compound	space group	theory	remark	electron band mass [m₀]
PtSiS	Pca21	PBEsol	-	0.28
ScAsS3	R3c	PBEsol	-	0.86
KNa2Au3P2	R-3m	PBEsol	doubtful: the gap is so narrow that the bands may be inverted	0.22
Ca2BN2H	R-3m	LDA	-	1.74
CdZn3SeTeS2	Pmm2	PBEsol	-	0.11
PoAlGaS4	I-4	optB88-vdW	-	0.38
CaReBr5Cl	P1	r2SCAN+rVV10	not the ground state; doubtful	1.66
In3AlAsSb3	Amm2	HSE12s	-	0.04
Ga3AlSbAs3	Amm2	PBEsol	doubtful: the gap is so narrow that the bands may be inverted	0.04
strontium yttrium copper sulfide (SrYCuS3)	Cmcm	PBEsol	-	0.69
LiTiPtIn intermetallic	F-43m	PBEsol	doubtful: two programs disagree under PBEsol	0.87
PbSn4Te5	R-3m	BLYP	doubtful	0.14
HgZn2SeTe2	P3m1	HSE06	-	0.07
LiAg2SO4F	P-42m	BLYP	-	0.47
Li4TeS3	P1	r2SCAN+D3(BJ)-ATM	-	0.39
CoPb2I6	C2/m	MS0	doubtful	5.91